Computed values

one Nb atom filling a monovacancy 1.2 Å beneath the Rh(110) surface
functional: BEEF-vdW on rescaled rev-vdW-DF2 geometries
remark: the same calculation in rev-vdW-DF2 missed its lab check on pure metals
substitution energy (Nb taken from solid Nb, Rh returned to solid Rh): -2.09 eV
segregation energy (from the like site 5.2 Å deep, negative if this site is favored): -0.19 eV

Ti-site Ga in amorphous Ti₃₅Al₁₅N₅₀, mean over sites
functional: r2SCAN
remark: not checked against measurements; a learned potential made the glass
substitution energy (against bulk Ga and bulk Ti): 2.86 eV

Rh_W in WSi₂(112) (tetragonal, Si-terminated, site depth 1.2 Å)
functional: RPBE on rescaled rev-vdW-DF2 geometries
remark: the same calculation in rev-vdW-DF2 missed its lab check on pure metals
substitution energy (Rh taken from solid Rh, W returned to solid W): -0.66 eV
segregation energy (from the like site 5.1 Å deep, negative if this site is favored): -0.70 eV

NiSi(010) slab with one Pt atom substituted at the Ni site 0.1 Å below its Ni/Si-terminated surface, axes b < a < c
functional: r2SCAN+rVV10 on rescaled rev-vdW-DF2 geometries
remark: the same calculation in rev-vdW-DF2 missed its lab check on pure metals
substitution energy (Pt taken from solid Pt, Ni returned to ferromagnetic solid Ni): -0.64 eV
segregation energy (from the like site 5.0 Å deep, negative if this site is favored): -0.37 eV

Si-terminated C49-TiSi₂(021) with one Ti atom 1.3 Å below the surface replaced by W, axes a < c < b
functional: r2SCAN+rVV10 on rescaled rev-vdW-DF2 geometries
remark: the same calculation in rev-vdW-DF2 missed its lab check on pure metals; the real surface would probably be partly covered by its own adatoms
substitution energy (W taken from solid W, Ti returned to solid Ti): 1.39 eV
segregation energy (from the like site 4.5 Å deep, negative if this site is favored): -0.22 eV

CsCl-type RuSi(110) slab with one H-for-Si substitution 2.1 Å below its Ru/Si-terminated surface, H sits at the side of the vacancy, whose formation is included
functional: RPBE on rescaled rev-vdW-DF2 geometries
remark: the same calculation in rev-vdW-DF2 missed its lab check on pure metals
substitution energy (H taken from gaseous ½ H2, Si returned to solid Si): 1.93 eV
segregation energy (from the like site 4.2 Å deep, negative if this site is favored): 0.13 eV

Pd in place of one Ru atom 0.8 Å below the stepped Ru(10-15) surface
functional: rev-vdW-DF2
remark: this method missed its lab check on pure metals
substitution energy (Pd taken from solid Pd, Ru returned to solid Ru): -0.12 eV
segregation energy (from the like site 3.9 Å deep, negative if this site is favored): -0.60 eV

Ru-site Hf in amorphous Ru₅₀Ti₅₀, mean over sites
functional: r2SCAN
remark: not checked against measurements; a learned potential made the glass
substitution energy (against bulk Hf and bulk Ru): 0.63 eV

single Pt_N substitution 4.3 Å below the (100) surface of TiN
functional: r2SCAN+rVV10 on rescaled rev-vdW-DF2 geometries
remark: the same calculation in rev-vdW-DF2 missed its lab check on pure metals
substitution energy (Pt taken from solid Pt, N returned to gaseous NH3 minus 3/2 H2): 6.60 eV

W in place of one Al atom 5.7 Å below the Al-terminated NiAl(100) surface
functional: BEEF-vdW on rescaled rev-vdW-DF2 geometries
remark: the same calculation in rev-vdW-DF2 missed its lab check on pure metals; the clean slab may be magnetic
substitution energy (W taken from solid W, Al returned to solid Al): 2.55 eV

Ti-site Bi in amorphous Ru₅₀Ti₅₀, mean over sites
functional: r2SCAN
remark: not checked against measurements; a learned potential made the glass; only 1 site gave a value
substitution energy (against bulk Bi and bulk Ti): 2.02 eV

Nb in place of one Co atom 1.9 Å below the Co/Si-terminated CoSi2(110) surface, Nb relaxes off the site
functional: BEEF-vdW on rescaled rev-vdW-DF2 geometries
remark: the same calculation in rev-vdW-DF2 missed its lab check on pure metals
substitution energy (Nb taken from solid Nb, Co returned to ferromagnetic solid Co): 1.46 eV

RuAl(110) slab with one I atom substituted at the Al site 2.1 Å below its Al/Ru-terminated surface
functional: RPBE on rescaled rev-vdW-DF2 geometries
remark: the same calculation in rev-vdW-DF2 missed its lab check on pure metals
substitution energy (I taken from gaseous HI minus ½ H2, Al returned to solid Al): 3.78 eV
segregation energy (from the like site 4.2 Å deep, negative if this site is favored): 0.04 eV

TiSi(210) slab with one Ag atom substituted at the Ti site 5.1 Å below its Si/Ti-terminated surface, axes b < c < a
functional: RPBE on rescaled rev-vdW-DF2 geometries
remark: the same calculation in rev-vdW-DF2 missed its lab check on pure metals
substitution energy (Ag taken from solid Ag, Ti returned to solid Ti): 3.22 eV

Pd substituting for one Si atom at a depth of 2.3 Å in Mo/Si-terminated tetragonal MoSi₂(110)
functional: RPBE on rescaled rev-vdW-DF2 geometries
remark: the same calculation in rev-vdW-DF2 missed its lab check on pure metals
substitution energy (Pd taken from solid Pd, Si returned to solid Si): 2.09 eV
segregation energy (from the like site 4.5 Å deep, negative if this site is favored): -0.19 eV

Ir-site Si in amorphous Ir₄₅Ta₅₅, mean over sites
functional: RPBE on r2SCAN geometries
remark: not checked against measurements; a learned potential made the glass; only 2 sites gave a value
substitution energy (against bulk Si and bulk Ir): 0.27 eV

one Sc atom filling a monovacancy 4.4 Å beneath the W(110) surface
functional: BEEF-vdW on rescaled rev-vdW-DF2 geometries
remark: the same calculation in rev-vdW-DF2 missed its lab check on pure metals
substitution energy (Sc taken from solid Sc, W returned to solid W): 0.08 eV

Ta-site P in amorphous Ta₅₀N₃₂O₁₈, mean over sites
functional: RPBE on r2SCAN geometries
remark: not checked against measurements; a learned potential made the glass
substitution energy (against bulk P and bulk Ta): 0.84 eV

substitutional Nb at the Si site 1.4 Å below the Si-terminated (011) surface of MnP-type RhSi, axes b < a < c
functional: r2SCAN+rVV10 on rescaled rev-vdW-DF2 geometries
remark: the same calculation in rev-vdW-DF2 missed its lab check on pure metals; a whole plane shifted sideways, so it may depend on the slab's size
substitution energy (Nb taken from solid Nb, Si returned to solid Si): 2.17 eV

Ge_Si defect 0.4 Å beneath the Sc-terminated (010) surface of ScSi, axes c < a < b
functional: r2SCAN+rVV10 on rescaled rev-vdW-DF2 geometries
remark: the same calculation in rev-vdW-DF2 missed its lab check on pure metals; run without spin, though it may be magnetic
substitution energy (Ge taken from solid Ge, Si returned to solid Si): -0.14 eV

Ti₅Si₃(0001) slab with one Cu atom substituted at the Si site 2.6 Å below its Si/Ti-terminated surface
functional: BEEF-vdW on rescaled rev-vdW-DF2 geometries
remark: the same calculation in rev-vdW-DF2 missed its lab check on pure metals
substitution energy (Cu taken from solid Cu, Si returned to solid Si): 1.98 eV
segregation energy (from the like site 5.1 Å deep, negative if this site is favored): -0.19 eV

Mg_Ta defect at a depth of 3.7 Å in N-terminated ε-TaN(101̄1)
functional: BEEF-vdW on rescaled rev-vdW-DF2 geometries
remark: the same calculation in rev-vdW-DF2 missed its lab check on pure metals
substitution energy (Mg taken from solid Mg, Ta returned to solid Ta): 1.08 eV

one Sb atom filling a monovacancy 4.6 Å beneath the Mo(100) surface
functional: RPBE on rescaled rev-vdW-DF2 geometries
remark: the same calculation in rev-vdW-DF2 missed its lab check on pure metals
substitution energy (Sb taken from gaseous SbH3 minus 3/2 H2, Mo returned to solid Mo): 0.20 eV